Calculated properties

ionizing electron–SiF3(OSiH3) collision in the gas phase that yields the SiF3 cation, a neutral SiH3O fragment and 2 free electrons; CCSD(T)//ωB97X-D3(BJ) (remark: not checked against measurements); thermochemical reaction threshold ΔE(0 K) 15.38 eV
gas-phase dissociative ionization e⁻ + In(vinyl) → In⁺ + C2H3 + 2 e⁻; ωB97M-V//ωB97X-D3(BJ) (remark: not checked against measurements); thermochemical reaction threshold ΔE(0 K) 8.34 eV
formation of the ZrCl2⁺/F⁻ ion pair in electron collisions with free ZrFCl2 molecules; CCSD(T)//ωB97X-D3(BJ) (remark: not checked against measurements); thermochemical reaction threshold ΔE(0 K) 10.78 eV
gas-phase dissociative electron attachment e⁻ + InCpMe → InCp⁻ (rearranged) + CH3; PBE0-D3(BJ)//ωB97X-D3(BJ) (remark: not checked against measurements); thermochemical reaction threshold ΔE(0 K) 0.34 eV
the gas-phase dissociative electron attachment e⁻ + TiCl4(PMe3) → TiCl3(PMe3) + Cl⁻; r2SCAN-D4//ωB97X-D3(BJ) (remark: not checked against measurements); thermochemical reaction threshold ΔE(0 K) 0.01 eV
the gas-phase dissociative ionization e⁻ + YI2(OH) → YI2 + OH⁺ + 2 e⁻; PBE0-D3(BJ)//ωB97X-D3(BJ) (remark: not checked against measurements); thermochemical reaction threshold ΔE(0 K) 18.42 eV
gas-phase dissociative electron attachment e⁻ + MoCl4(NEtMe) → MoCl4 + NEtMe⁻; PBE0-D3(BJ)//ωB97X-D3(BJ) (remark: not checked against measurements); thermochemical reaction threshold ΔE(0 K) 1.26 eV
gas-phase dissociative ionization e⁻ + CH2=CMeCOOMe → CH3C(CH2)CO2 + CH3⁺ + 2 e⁻, parent molecule: methyl methacrylate; r2SCAN-D4//ωB97X-D3(BJ); thermochemical reaction threshold ΔE(0 K) 13.34 eV
gas-phase dissociative ionization e⁻ + Ti(OEt)2 → Ti(OEt) + OEt⁺ (rearranged) + 2 e⁻; PBE0-D3(BJ)//ωB97X-D3(BJ) (remark: not checked against measurements; a ground state's spin is unsure); thermochemical reaction threshold ΔE(0 K) 11.14 eV
e + CrS2 → S + CrS+ + 2e (dissociative ionization, gas phase); ωB97M-V//ωB97X-D3(BJ) (remark: not checked against measurements; spin-contaminated); thermochemical reaction threshold ΔE(0 K) 10.71 eV
gas-phase ion-pair formation e⁻ + BH2(NMe2) → BH(NMe2)⁺ + H⁻ + e⁻; r2SCAN-D4//ωB97X-D3(BJ) (remark: not checked against measurements); thermochemical reaction threshold ΔE(0 K) 10.18 eV
ionizing electron–GaH2(NiPr2) collision in the gas phase that yields the GaH2 cation, a neutral NiPr2 fragment and 2 free electrons; PBE0-D3(BJ)//ωB97X-D3(BJ) (remark: not checked against measurements); thermochemical reaction threshold ΔE(0 K) 10.28 eV
loss of neutral CO on electron ionization of gas-phase Pd(CO) to leave Pd⁺ and 2 free electrons; PBE0-D3(BJ)//ωB97X-D3(BJ) (remark: not checked against measurements); thermochemical reaction threshold ΔE(0 K) 10.26 eV
gas-phase dissociative ionization e⁻ + BMe2(NEtMe) → BMe2⁺ + NEtMe + 2 e⁻; ωB97M-V//ωB97X-D3(BJ) (remark: not checked against measurements); thermochemical reaction threshold ΔE(0 K) 11.16 eV
the gas-phase dissociative electron attachment e⁻ + NiCl2(AsH3) → NiCl(AsH3)⁻ (rearranged) + Cl; ωB97M-V//ωB97X-D3(BJ) (remark: not checked against measurements); thermochemical reaction threshold ΔE(0 K) 1.33 eV
gas-phase dissociative ionization e⁻ + SiMe2(SiMe3) → SiMe(SiMe3) + CH3⁺ + 2 e⁻; PBE0-D3(BJ)//ωB97X-D3(BJ) (remark: not checked against measurements); thermochemical reaction threshold ΔE(0 K) 13.07 eV
the gas-phase dissociative electron attachment e⁻ + nPrCHO → CH3CH2CH2CO⁻ + H, parent molecule: butanal; r2SCAN-D4//ωB97X-D3(BJ) (remark: not checked against measurements); thermochemical reaction threshold ΔE(0 K) 3.33 eV
e + CBrI → Br + CI+ + 2e (dissociative ionization, gas phase); PBE0-D3(BJ)//ωB97X-D3(BJ); thermochemical reaction threshold ΔE(0 K) 11.51 eV
formation of the RuCl4⁺/O⁻ ion pair in electron collisions with free RuOCl4 molecules; ωB97M-V//ωB97X-D3(BJ) (remark: not checked against measurements; unsure, as CCSD(T) disagrees); thermochemical reaction threshold ΔE(0 K) 11.26 eV
e + GeH2(AsH3) → H + GeH(AsH3)+ + 2e (dissociative ionization, gas phase); r2SCAN-D4//ωB97X-D3(BJ) (remark: not checked against measurements); thermochemical reaction threshold ΔE(0 K) 9.78 eV
gas-phase dissociative electron attachment e⁻ + AlMe2(vinyl) → AlMe2⁻ + C2H3; r2SCAN-D4//ωB97X-D3(BJ) (remark: not checked against measurements); thermochemical reaction threshold ΔE(0 K) 2.90 eV
the gas-phase dissociative electron attachment e⁻ + GeCl3(NSi2H6) → GeCl2(NSi2H6)⁻ + Cl; PBE0-D3(BJ)//ωB97X-D3(BJ) (remark: not checked against measurements); thermochemical reaction threshold ΔE(0 K) 0.36 eV
e + GeF4(THF) → GeF4⁻ + THF (dissociative attachment, gas phase), thf: tetrahydrofuran; ωB97M-V//ωB97X-D3(BJ) (remark: not checked against measurements); thermochemical reaction threshold ΔE(0 K) -0.87 eV
gas-phase dissociative ionization e⁻ + CuH(dmap) → CuH + dmap⁺ (rearranged) + 2 e⁻, dmap: 1-dimethylamino-2-propoxo; PBE0-D3(BJ)//ωB97X-D3(BJ) (remark: not checked against measurements); thermochemical reaction threshold ΔE(0 K) 7.57 eV
the gas-phase dissociative electron attachment e⁻ + TiCp2Cl → TiCpCl⁻ + Cp; B2GP-PLYP-D3(BJ)//ωB97X-D3(BJ) (remark: not checked against measurements; a ground state's spin is unsure); thermochemical reaction threshold ΔE(0 K) 3.29 eV
the gas-phase dissociative ionization e⁻ + SbH2(OMe) → SbH(OMe) + H⁺ + 2 e⁻; PBE0-D3(BJ)//ωB97X-D3(BJ) (remark: not checked against measurements); thermochemical reaction threshold ΔE(0 K) 16.28 eV
process PH(g) + e⁻ → P(g) + H⁺(g) + 2e⁻; ωB97M-V//ωB97X-D3(BJ) (remark: not checked against measurements); thermochemical reaction threshold ΔE(0 K) 16.56 eV
O⁺ fragment ion production via e⁻ + RuO2Br2 → RuOBr2 + O⁺ + 2e⁻ in the gas phase; ωB97M-V//ωB97X-D3(BJ) (remark: not checked against measurements; a ground state's spin is unsure); thermochemical reaction threshold ΔE(0 K) 17.31 eV
the gas-phase dissociative electron attachment e⁻ + MoO(acac) → MoO⁻ + acac, acac: acetylacetonato; r2SCAN-D4//ωB97X-D3(BJ) (remark: not checked against measurements; a ground state's spin is unsure); thermochemical reaction threshold ΔE(0 K) 4.14 eV
gas-phase ion-pair formation e⁻ + CuCl(SMe2) → CuCl⁻ + Me2S⁺ + e⁻; ωB97M-V//ωB97X-D3(BJ) (remark: not checked against measurements); thermochemical reaction threshold ΔE(0 K) 8.99 eV
Cl⁺ fragment ion production via e⁻ + MoF4Cl2 → MoF4Cl + Cl⁺ + 2e⁻ in the gas phase; PBE0-D3(BJ)//ωB97X-D3(BJ) (remark: not checked against measurements); thermochemical reaction threshold ΔE(0 K) 14.77 eV
gas-phase ion-pair formation e⁻ + 1-C6H12 → nPr⁺ (rearranged) + allyl⁻ + e⁻, parent molecule: 1-hexene, allyl: allyl radical; ωB97M-V//ωB97X-D3(BJ) (remark: not checked against measurements); thermochemical reaction threshold ΔE(0 K) 9.72 eV